Computed values

Q: What does RPBE on PBEsol geometries give for Mo-site Cr impurity at the edge dislocation (b = 1/2⟨111⟩) in Mo (Im-3m) (Burgers vector 1/2⟨111⟩, line along ⟨112⟩, glide plane (110), one defect per 7.7 Å of line) (remark: the same calculation in r2SCAN missed its lab check in other metals)?
A: The binding energy to the dislocation (positive if they attract) is 0.65 eV.